First-principles data

crystal	case	method	remark	nuclear quadrupole coupling constant C_Q of ⁷¹Ga [MHz]	asymmetry parameter of the nuclear quadrupole interaction
non-crystalline Ga-Zn oxide of metal composition Ga:Zn = 5:1	Ga atom (with a share of the trapped electrons; neighbours O at 1.86, 1.89 and 1.91 Å; nearest metal Ga at 2.40 Å; 1.43 Å from the defect) at an O vacancy with one H 2.2 Å away (charge -1; as H on metal; the missing O was bonded to 2 Ga and 1 Zn; the metals nearest to the vacant site are Ga at 1.4 Å, Ga at 1.6 Å, Zn at 2.4 Å, Ga at 2.7 Å and Zn at 3.1 Å)	HSE06 on r2SCAN geometries	such values missed their lab check; a learned potential made the glass; metals trap two of the electrons; the sign means little, as η is near 1	-16.1	0.94